Simulation summary

## tetragonal SrIr2Si2 (100) [I4/mmm, no. 139], d_slab = 8.2 Å
DFT-r2SCAN results
specific surface energy: 1.64 J m⁻²

## Ti2ZrMoTe8 [P2/m], sheet, 1 layer
rVV10 results
remark: not the ground state; doubtful
spin polarization near the Fermi level: 0.08 %

## hexagonal YCo4Al [P-6m2, no. 187], platinum incorporated on the cobalt sublattice (6-fold site), site fraction 1/24
MACE-MPA-0 (machine-learned potential) results
substitution energy: -0.82 eV

## rhombohedral V2WTa2C5 [R3m, no. 160], neutral tungsten antisite on the tantalum site (site 1 of 2), 40 atoms per supercell, pure elements as reference
DFT-HSE06 results
remark: doubtful: it includes the strain energy of another functional's geometry
defect formation energy: 1.74 eV